Computed values

Task: estimate the DFT-LDA result for Janus PtSSe (space group P3m1) (remark: doubtful).
Answer: average DOS within approximately ±0.2 eV of the Fermi level 0.179 states/eV per atom

Task: estimate the MACE-MPA-0+D3(BJ) (machine-learned potential) result for a two-dimensional structure of MnBi2Se2Te2 (space group R-3m) (1L).
Answer: energy of cleavage 0.5 J/m^2